## (101) face of α-cristobalite (SiO2) bearing 4.9 NH2 per square nanometre, reaction N-H* + SiCl4 → N-SiCl3* + HCl (first ligand exchange), slab area 1.63 nm² per cell
r2SCAN+rVV10 results
remark: the surface is metastable, as it has a lower form
final-state Si–N bond length (new bond): 1.67 Å

## Br⁻ + OsBr3⁺ ion-pair channel of gas-phase OsBr4 under electron impact
CCSD(T)//ωB97X-D3(BJ) results
remark: not checked against measurements; a ground state's spin is unsure
Eth (thermochemical, 0 K): 7.67 eV

## gas-phase ion-pair formation e⁻ + HfCl4(thf) → HfCl4⁻ + THF⁺ + e⁻, thf: tetrahydrofuran
B2GP-PLYP-D3(BJ)//ωB97X-D3(BJ) results
remark: not checked against measurements
Eth (thermochemical, 0 K): 9.32 eV

## Pd(110) + 1.2 Cl/nm² (adsorbed on the bare surface), reaction HCl(g) → Cl(surface) + 1/2 H2(g), 0.86 nm^2 surface supercell
r2SCAN+rVV10 results
remark: this method missed its lab check; its electronic state is in doubt; r2SCAN+rVV10's magnetism here may be an artefact
average ΔE of reaction over the coverage range from zero to the present coverage: -1.25 eV

## amorphous 3:1:2 indium-gallium-zinc oxide, O atom (bonded to 1 In, 1 Ga and 1 Zn; 3.77 Å from the defect) at an O vacancy holding two H (charge +2; as one H on metal and a hydroxyl; the missing O was bonded to 2 In and 1 Ga; nearest metals Ga at 1.8 Å, In at 2.2 Å, In at 2.4 Å, Ga at 3.4 Å and Zn at 3.5 Å)
r²SCAN results
remark: such values missed their lab check; a learned potential made the glass
¹⁷O C_Q: 4.60 MHz
quadrupolar asymmetry: 0.38

## atomic O adsorbed on a free sheet of graphene, adsorbate loading of 0.77 per nm²
rev-vdW-DF2//r2SCAN+rVV10 results
remark: not checked against measurements
adsorption energy (negative if bound): -2.14 eV
adsorption energy referenced to half a gas-phase O2 molecule: 0.95 eV

## bare W(110) versus amorphous SiO2 with 4.1 OH per nm², initial uptake of (benzene)(1,3-cyclohexadiene)ruthenium with no inhibitor, precursor at 10 Pa
transition-state theory on r2SCAN+rVV10 (no better than guessing on published processes) results
remark: this method missed its lab check on sticking probabilities; first steps on ideal surfaces, not a film's selectivity; one patch of a glass that a learned potential made; the limits are for a further step that takes 1 s or no time; the slab has a lower form; this approach missed its lab check on selectivity; uptake on SiO2 may be too low; uptake on W(110) may be too high
lower limit of log10 of the uptake-rate ratio W(110)/SiO2 at 150 °C: 1.6
lower limit of log10 of the uptake-rate ratio W(110)/SiO2 at 250 °C: 2.3
lower limit of log10 of the uptake-rate ratio W(110)/SiO2 at 350 °C: 2.8
upper limit of log10(R_W(110)/R_SiO2) for uptake at 150 °C: 4.2
upper limit of log10(R_W(110)/R_SiO2) for uptake at 250 °C: 7.1
upper limit of log10(R_W(110)/R_SiO2) for uptake at 350 °C: 9.0

## gas-phase dissociation AcOEt⁻ (in loosely held pieces) → CH3CH2OCO⁻ + CH3, parent molecule: ethyl acetate
ωB97M-V//ωB97X-D3(BJ) results
remark: not checked against measurements; the ion is at best metastable
dissociation energy (T = 0 K): 2.32 eV

## isolated F adatom on clean Ta-terminated θ-TaN(0001)
r2SCAN+rVV10 results
remark: this method missed its lab check on barriers; the slab's magnetism may be an artefact
minimum activation energy for surface diffusion by hopping: 0.606 eV

## surface step CH3C(C)CCH3* + O* → CH3C(C)CCH2* + OH* on the (0001) face of ruthenium
r2SCAN+rVV10//rev-vdW-DF2 results
remark: not checked against measurements
surface reaction energy ΔE, each adsorbate in its own cell: 0.46 eV

## the gas-phase dissociation WOCl4(C2H4) → WOCl4 + C2H4
PBE0-D3(BJ)//ωB97X-D3(BJ) results
remark: not checked against measurements
BDE at 0 K: 0.27 eV

## adsorbed CH3CCHCCH2 on Al-terminated θ-CuAl2(001)
rev-vdW-DF2 results
remark: this method missed its lab check
formation energy with CH4(g) and H2(g) as reference states: 4.47 eV

## interstitial W inside the layer in free-standing monolayer 2H-WSe2
rev-vdW-DF2 results
remark: such values missed their lab check
ε(+1/+2) − Ev: -0.40 eV
Ec − ε(+1/+2): 2.00 eV
absolute (+2/+1) transition level (vacuum level = 0): -5.71 eV

## bare Cu(111), reaction [C2H5O]* + Ru(EtCp)2 → EtCp* + [C2H5O]Ru(EtCp) (Ru(EtCp)2 = bis(ethylcyclopentadienyl)ruthenium) at a full inhibitor layer of ethanol (bound by EtOH → C2H5O* + ½ H2; 4.7 per nm²), less one molecule per cell,, 1.48 nm² cell, gas at 10 Pa
transition-state theory on r2SCAN+rVV10 results
remark: not checked against measurements; a lower path may exist; an inhibitor lifts off the surface, over an unknown barrier; from a constrained structure, not a true saddle; with estimated vibrations
log10(net TOF / s⁻¹) at 150 °C, without competing reactions: -21.8
log10(net TOF / s⁻¹) at 250 °C, without competing reactions: -17.7
log10(net TOF / s⁻¹) at 350 °C, without competing reactions: -14.9

## gas-phase dissociation N2 → N + N, parent molecule: nitrogen
CCSD(T)//ωB97X-D3(BJ) results
remark: not checked against measurements
BDE at 0 K: 9.56 eV

## amorphous solid Al5W, liquid-quenched
r2SCAN on PBEsol geometries results
remark: a learned potential made the glass
density of states at the Fermi energy N(EF): 0.37 states/(eV atom)
energy above the P6322 crystal: 0.221 eV/atom

## gaseous Mo2(O2CCF3)4, from the crystal with space group P-1, 1 formula unit per primitive cell
rev-vdW-DF2 results
dipole moment: 0.00 D
average molybdenum–oxygen bond length: 2.084 Å
mean bridged Mo-Mo distance: 2.112 Å

## amorphous gallium zinc oxide with an atomic Ga:Zn ratio of 1:5, Zn atom (bonded to 4 O; 3.76 Å from the defect) at an O vacancy (charge +2; the missing O was bonded to 4 Zn; nearest metals Zn at 1.9 Å, Zn at 2.4 Å, Zn at 2.7 Å, Zn at 2.8 Å and Ga at 3.1 Å)
r²SCAN results
remark: such values missed their lab check; a learned potential made the glass; includes a lasting rearrangement of the glass
⁶⁷Zn quadrupolar coupling constant C_Q: 20.2 MHz
quadrupolar asymmetry: 0.40

## free-standing (111) slab of polar orthorhombic (Pca21) ZrO2 with 5 cation layers, polar c axis, 1 × (3 O → 2 N) per 46 Å² cell on each surface
PBEsol on r2SCAN+rVV10 geometries results
remark: not checked against measurements; includes the effect of the field from its faces' net charge; it may have no barrier to the lower form; only metastable
surface excess energy per unit area, averaged over the top and bottom surfaces and referenced to the crystal and free NH3 and H2O at 0 K: 2.928 J/m2
formation energy relative to bulk monoclinic P21/c and gas-phase NH3 and H2O at 0 K: 888.5 meV per cation
total energy change from the clean film per replacement of 3 O by 2 N, with NH3 uptake and H2O release (exothermic if negative): 4.675 eV

## gaseous AlH3(NCMe), name: (acetonitrile)trihydridoaluminium
ωB97M-V//ωB97X-D3(BJ) results
nitrogen 2p content of the orbital containing the added electron in the relaxed negative ion: 36 %
carbon 2p content of the orbital containing the added electron in the relaxed negative ion: 35 %
carbon 2s content of the orbital containing the added electron in the relaxed negative ion: 11 %
hydrogen 1s content of the orbital containing the added electron in the relaxed negative ion: 8 %
fraction of the excess-electron orbital not spanned by the occupied free-atom shells at the anion equilibrium geometry: 9 %
root-mean-square orbital radius r_rms of the excess electron (relaxed anion): 1.8 Å

## Si(100)-(2×1), with one OH and one H on each dimer, and every OH on the same side of the row, reaction O-H* + SiH3(NiPr2) → O-SiH3* + HNiPr2 (first ligand exchange), 1.18 nm² cell
r2SCAN+rVV10 results
remark: so low a frequency is only rough
lower bound on the imaginary frequency of the transition state: 132 cm⁻¹

## Si-doped tetragonal Hf0.5Zr0.5O2 (P42/nmc) with 6.25% of the cation sites substituted, zero external stress, random alloy modelled by one Hf15Zr15Si2O64 SQS
r2SCAN+rVV10 results
remark: the tetragonal cell is distorted, and is tetragonal only on average
average Bader charge of Si: 3.31 e
average Bader charge of Hf: 2.74 e
average Bader charge of Zr: 2.70 e
average Bader charge of O: -1.38 e

## amorphous indium gallium oxide with an atomic In:Ga ratio of 1:5, O atom (bonded to 3 Ga; 3.25 Å from the defect) at an O vacancy holding two H (charge 0; as two H on metals; the missing O was bonded to 3 Ga; nearest metals Ga at 2.0 Å, Ga at 2.0 Å, Ga at 2.5 Å, Ga at 3.2 Å and Ga at 3.6 Å)
LAK on r2SCAN geometries results
remark: such values missed their lab check; a learned potential made the glass
¹⁷O C_Q: 3.88 MHz

## monoclinic InGaZnO4 (space group P2/m), gallium–oxygen divacancy, ordered cations, at the O site with nearest neighbours 2 Ga + 2 Zn (d_avg = 1.99 Å), spin moment 2 μB in the +1 charge state and 1 μB in the 0 charge state
HISS results
remark: one charge is never the lowest (negative U); such values missed their lab check
vertical emission energy for radiative electron capture at charge state +1: 1.19 eV
vertical defect-to-conduction-band transition energy, initial charge 0: 3.83 eV
vertical emission energy for radiative capture of a hole by the defect in charge state 0: 0.21 eV
vertical excitation energy from the VBM to the defect level, initial charge state +1: 2.85 eV